DFT results

Compound, Symmetry, Functional, Result
LiMn3(HPO4)2(PO4), C2/c, r2SCAN+U, mean Li Bader volume 3.7 Å3; mean Mn Bader volume 10.3 Å3; mean H Bader volume 1.2 Å3; mean P Bader volume 2.8 Å3; mean O Bader volume 14.9 Å3
Rb2MoSe3, C2/m, r2SCAN+rVV10, mean Rb Bader volume 29.7 Å3; mean Mo Bader volume 17.9 Å3; mean Se Bader volume 42.2 Å3
NiGaGe, F-43m, r2SCAN, mean Ni Bader volume 13.4 Å3; mean Ga Bader volume 13.9 Å3; mean Ge Bader volume 17.2 Å3
CaPt2Zn9, I4_1/amd, r2SCAN, mean Ca Bader volume 14.5 Å3; mean Pt Bader volume 22.2 Å3; mean Zn Bader volume 14.6 Å3
Zr4RuBi2, I4/mcm, r2SCAN, mean Zr Bader volume 17.4 Å3; mean Ru Bader volume 23.5 Å3; mean Bi Bader volume 38.2 Å3
La2Pt4ZnGa3, P-4m2, r2SCAN, mean La Bader volume 21.1 Å3; mean Pt Bader volume 24.0 Å3; mean Zn Bader volume 13.6 Å3; mean Ga Bader volume 14.1 Å3
Sc2Ir5ZnSi2, P4/mbm, r2SCAN, mean Sc Bader volume 9.9 Å3; mean Ir Bader volume 20.8 Å3; mean Zn Bader volume 11.2 Å3; mean Si Bader volume 7.7 Å3
AuSn2As, R-3m, r2SCAN, mean Au Bader volume 25.9 Å3; mean Sn Bader volume 21.2 Å3; mean As Bader volume 25.3 Å3
BaNi2In2, C2/m, r2SCAN, mean Ba Bader volume 26.9 Å3; mean Ni Bader volume 17.2 Å3; mean In Bader volume 26.2 Å3
Sr2FeN2, C2/m, r2SCAN, mean Sr Bader volume 19.2 Å3; mean Fe Bader volume 17.8 Å3; mean N Bader volume 17.7 Å3
Zn4Al3, C2/m, r2SCAN, mean Zn Bader volume 17.1 Å3; mean Al Bader volume 14.2 Å3
FeHfCl6, C2/c, r2SCAN+U+rVV10, mean Fe Bader volume 10.8 Å3; mean Hf Bader volume 11.4 Å3; mean Cl Bader volume 29.3 Å3
Y2MnO2Se2, C2/m, r2SCAN, mean Y Bader volume 13.9 Å3; mean Mn Bader volume 11.1 Å3; mean O Bader volume 12.9 Å3; mean Se Bader volume 30.7 Å3
Hf2TaGe6, C222, r2SCAN, mean Hf Bader volume 14.0 Å3; mean Ta Bader volume 15.8 Å3; mean Ge Bader volume 18.2 Å3
BeSnN2, Pna2_1, r2SCAN, mean Be Bader volume 1.6 Å3; mean Sn Bader volume 13.0 Å3; mean N Bader volume 14.6 Å3
CaMnN3, Cmcm, r2SCAN, mean Ca Bader volume 13.1 Å3; mean Mn Bader volume 9.5 Å3; mean N Bader volume 13.5 Å3
C23H24Cl2CoN5O2P, P1, r2SCAN+rVV10, mean Cl Bader volume 33.2 Å3
FrLa(SeO3)2, C2/c, r2SCAN, mean Fr Bader volume 38.5 Å3; mean La Bader volume 18.7 Å3; mean Se Bader volume 16.2 Å3; mean O Bader volume 16.8 Å3
Fe4CoPtSi2, P-4m2, r2SCAN, mean Fe Bader volume 10.3 Å3; mean Co Bader volume 11.3 Å3; mean Pt Bader volume 18.1 Å3; mean Si Bader volume 11.5 Å3
Cs4CaF5, I4/m, r2SCAN, mean Cs Bader volume 43.8 Å3; mean Ca Bader volume 11.4 Å3; mean F Bader volume 17.6 Å3
Sc2MgSn3, C2/c, r2SCAN, mean Sc Bader volume 13.0 Å3; mean Mg Bader volume 7.7 Å3; mean Sn Bader volume 34.6 Å3
K2Li2ZrO4, C2/m, r2SCAN, mean K Bader volume 18.1 Å3; mean Li Bader volume 2.7 Å3; mean Zr Bader volume 10.3 Å3; mean O Bader volume 16.1 Å3
BaAg2Al6, P4/mmm, r2SCAN, mean Ba Bader volume 27.1 Å3; mean Ag Bader volume 27.9 Å3; mean Al Bader volume 16.9 Å3
HgZnF6, P-1, r2SCAN, mean Hg Bader volume 14.7 Å3; mean Zn Bader volume 8.0 Å3; mean F Bader volume 15.1 Å3
Y2HfRh5B2, P4/mbm, r2SCAN, mean Y Bader volume 13.2 Å3; mean Hf Bader volume 13.5 Å3; mean Rh Bader volume 18.5 Å3; mean B Bader volume 8.4 Å3
FrSO3F, P2_1/c, r2SCAN, mean Fr Bader volume 40.3 Å3; mean S Bader volume 3.9 Å3; mean O Bader volume 18.8 Å3; mean F Bader volume 16.5 Å3
Pd2GaBi, Pmmn, r2SCAN, mean Pd Bader volume 19.0 Å3; mean Ga Bader volume 14.1 Å3; mean Bi Bader volume 25.0 Å3
Hf3Ni7Si4, C2/m, r2SCAN, mean Hf Bader volume 12.8 Å3; mean Ni Bader volume 12.7 Å3; mean Si Bader volume 13.8 Å3
Fe15O16, C2/m, r2SCAN+U, mean Fe Bader volume 9.2 Å3; mean O Bader volume 11.9 Å3
columbite-type NiNb2O6, -, r2SCAN+U, mean Ni Bader volume 8.7 Å3; mean Nb Bader volume 9.2 Å3; mean O Bader volume 12.3 Å3
Y3RhSn2, Pnma, r2SCAN, mean Y Bader volume 17.9 Å3; mean Rh Bader volume 26.6 Å3; mean Sn Bader volume 38.2 Å3
MnNiIrAl, F-43m, r2SCAN, mean Mn Bader volume 9.9 Å3; mean Ni Bader volume 13.3 Å3; mean Ir Bader volume 23.9 Å3; mean Al Bader volume 5.2 Å3